First-principles data

We ran r²SCAN+rVV10 on monoclinic Ag2HgSiSe4 [Pc, monoclinic] and found that its density is 6.24 g/cm3, its decomposition energy ΔE_d (compound minus competing phases) is 14 meV/atom and its energy of cohesion is 3.14 eV per atom.
When BeCdSi2P4 [I-4] is calculated with HSE06, the calculated bandgap is 2.04 eV.
When orthorhombic Ho4C2As [Cmcm, orthorhombic] is calculated with r²SCAN, the bandwidth of hyperbolic dispersion is 0.00 eV, the chroma is 1, the CIELAB L* is 67, the color coordinate a* is 0.00, the CIE 1976 colour parameter b* is -1 and the solar absorptance of a flat surface is 63 %.
We ran r²SCAN+rVV10 on ZnSiSb2 [I-42d] and found that its shear elastic modulus is 35 GPa and its modulus of elasticity is 88 GPa.